Within vdW-DF, MoS₂ (R3̄m) (same cell size and shape as HfS₂) (remark: doubtful) is found to have a frequency of the lowest Γ-point optical mode (negative values denote imaginary frequencies) of -171.3 cm^-1. Within HSE06+D3(BJ), Br₄GaHg (P1̄) (at 1.5 GPa) is found to have a mean atomic volume of 28 A^3/atom. Within PET-MAD-S 1.6 (machine-learned potential), Si₂V₃ (P4/mbm) is found to have a single-crystal elastic constant C44 of 127.4 GPa, a Poisson's ratio (Hill) of 0.228, an isotropic aggregate VP of 7.913 km/s, a polycrystalline transverse sound velocity of 4.697 km/s and a θD^el of 658.2 K. Within GGA-PBEsol, BeBiNa (P6₃/mmc) is found to have a hole effective mass mh* harmonically averaged over directions of 0.153 m_0, an arithmetic mean of the Voigt and Reuss shear moduli of 22.31 GPa, a VRH Young's modulus of 54.30 GPa, a single-crystal elastic constant C11 of 110.0 GPa and a single-crystal elastic constant C12 of 29.51 GPa. IrKS₂ (P3̄m1) was studied in r2SCAN+SOC, where its me* equals 0.48 m_0. Ga2Al2N3P (Cmm2) was studied in vdW-DF-cx (remark: doubtful: it includes the strain energy of another functional's geometry), where its enthalpy of formation equals -0.8 eV per atom. Mg₂Pb₃ (R3̄m) was studied in HSE, where its frequency of the lowest Γ-point optical mode (negative values denote imaginary frequencies) equals 19.82 cm^-1. AuCl₂INaRb₃ (Pm) ([100], [010] shear strain component = +0.75%) was studied in r²SCAN, where its ΔE vs. the undeformed cell equals 0.038 meV per atom and its shearing stress equals 0.044 GPa. CdRh2Zn (Fm-3m) was studied in HSE, where its compression modulus equals 164 GPa. vacancy-ordered double perovskite Br₆Cs₂Hf (Fm3̄m) was studied in SCAN, where its calculated direct gap Eg,dir equals 3.658 eV. Cd2ZnSeSTe (Imm2) was studied in PET-OMAD-S+D3(BJ) (machine-learned potential), where its highest zone-center phonon frequency of the computed cell equals 293.9 cm^-1 and its Cd₂ZnS₂Te–Cd₂ZnSe₂Te mixing energy (I4̄m2 endmembers as reference) equals 2.966 meV per atom. Within PET-OMat-S+D3(BJ) (machine-learned potential), alpha-BeO (at 6 GPa) is found to have an isotropic average of the lattice thermal conductivity tensor at 300 K of 414.2 W m⁻¹ K⁻¹, a lattice thermal conductivity perpendicular to the c axis at 300 K of 416.4 W m⁻¹ K⁻¹, a lattice thermal conductivity in the c direction at 300 K of 409.7 W m⁻¹ K⁻¹ and a κl,avg (300 K, no isotope scattering) of 421.8 W m⁻¹ K⁻¹. In the lab, BeO (P63mc) at ambient pressure shows a thermal conductivity of 260 W/(m K) (ceramic, 293 K). In the lab, BeO (bromellite, P63mc) at ambient pressure shows a thermal conductivity of 370 W/(m K) (in the basal plane). In the lab, BeO (wurtzite, P63mc) at ambient pressure shows a thermal conductivity of 250 W/(m K) (ceramic). Within r²SCAN, CsKLi₂Se₂ (P4mm) is found to have a mean atomic volume of 28 A^3/atom. Co2NiMgN (P4/mmm) was studied in SCAN, where its magnetic moment per atom equals 0.6 μ_B/atom. Within GGA-PBEsol, SnTe₄Tl₂Zn₂ (C2/m) (remark: doubtful) is found to have an average electronic part of the relative permittivity of 16.24 and a n∞ (orientational average) of 4.030. As₂B₃InSb₂ (P4̄m2) was studied in HSE, where its mean atomic volume equals 19 A^3/atom. Within r²SCAN, MgScTiCSn (Pmmm) (+2.25% uniaxial strain along [010], other dimensions held) (remark: without LO-TO splitting) is found to have a highest phonon wavenumber at q = 0 (without LO–TO splitting) of 562 cm^-1. Ag₅Pd (Cmmm) ((100)-plane biaxial strain: +0.8%) was studied in r²SCAN, where its mean atomic volume equals 17 A^3/atom. BrHILa (P6₃mc) was studied in HSE06+D3 (remark: without LO-TO splitting), where its highest phonon wavenumber at q = 0 (without LO–TO splitting) equals 953 cm^-1. CuLaRhY (Amm2) was studied in PET-OMat-S (machine-learned potential), where its mean atomic volume equals 23 A^3/atom. Cd₂HgSn₂Te₅ (Imm2) was studied in DFT-LDA, where its mean atomic volume equals 28 A^3/atom. Ga2Al3O8 (C2/m) (+2% biaxial strain in the (010) plane) was studied in HSE, where its calculated electronic band gap equals 0.0 eV. Within HISS, AuCa₂Pt (P4/mmm) is found to have a mean carrier speed at the Fermi energy of 8.741 10⁵ m/s. Within GGA-PBEsol, Si₅Sn (P3m1) is found to have a compression modulus of 79 GPa.